Simulation summary

triclinic Ga2Ge4O10(O2) in P-1, No. 2 by r2SCAN+rVV10 -> density 4.34 g/cm^3, energy relative to competing phases 178 meV per atom, cohesive energy of the solid 4.83 eV/atom
Mn7Fe in Fm-3m by DFT (r2SCAN) -> density 6.79 g/cm^3, energy relative to competing phases 59 meV per atom, cohesive energy of the solid 3.35 eV/atom, DOS at E_F 0.68 per eV per atom
orthorhombic Ag2SnSeS2 in Cmc21, No. 36 by DFT (r2SCAN) -> density 5.16 g/cm^3, energy relative to competing phases 13 meV per atom, cohesive energy of the solid 3.20 eV/atom
tetragonal In8Se in I4/mmm, No. 139 by r2SCAN+rVV10 -> density 7.14 g/cm^3, energy relative to competing phases 91 meV per atom, cohesive energy of the solid 2.71 eV/atom, DOS at E_F 0.43 per eV per atom
cubic W3Ni2N in P4132, No. 213 by DFT (r2SCAN) -> density 15.62 g/cm^3, energy relative to competing phases 0 meV per atom, cohesive energy of the solid 6.52 eV/atom, DOS at E_F 0.39 per eV per atom
triclinic Pd3Ag6Au2 in P-1, No. 2 by DFT (r2SCAN) -> density 12.38 g/cm^3, energy relative to competing phases 11 meV per atom, cohesive energy of the solid 3.40 eV/atom, DOS at E_F 0.26 per eV per atom
monoclinic Lu2ZrO5 in C2/c, No. 15 by DFT (r2SCAN) -> density 7.90 g/cm^3, energy relative to competing phases 66 meV per atom, cohesive energy of the solid 7.33 eV/atom
trigonal Ta4MoC4 in P3m1, No. 156 by DFT (r2SCAN) -> density 13.56 g/cm^3, energy relative to competing phases 35 meV per atom, cohesive energy of the solid 8.13 eV/atom, DOS at E_F 0.41 per eV per atom
tetragonal CALYO (CaYAlO4) in I4mm, No. 107 by DFT (r2SCAN) -> density 4.67 g/cm^3, energy relative to competing phases 16 meV per atom, cohesive energy of the solid 6.52 eV/atom
orthorhombic Y2Se2S in Immm, No. 71 by DFT (r2SCAN) -> density 4.37 g/cm^3, energy relative to competing phases 29 meV per atom, cohesive energy of the solid 5.49 eV/atom
tetragonal SrPd2As2 in I4/mmm, No. 139 by DFT (r2SCAN) -> density 7.52 g/cm^3, energy relative to competing phases 1 meV per atom, cohesive energy of the solid 3.99 eV/atom, DOS at E_F 0.37 per eV per atom
tetragonal tin dioxide (SnO2) in I-42d, No. 122 by DFT (r2SCAN) -> density 3.72 g/cm^3, energy relative to competing phases 465 meV per atom, cohesive energy of the solid 4.38 eV/atom [experiment: SnO2 (cassiterite, P42/mnm): density = 6.993 g/cm³; SnO2 (rutile, P42/mnm): cohesive energy = 330 kcal/mol]